DFT results

GGA-PBE run on monoclinic ScYAlN₃ [Cc] finished: avg. distance from Y to its 4 NNs = 2.308 Å
GGA-PBE run on orthorhombic LaY₂NbO₇ [Cmcm] finished: avg. distance from Y to its 4 NNs = 2.277 Å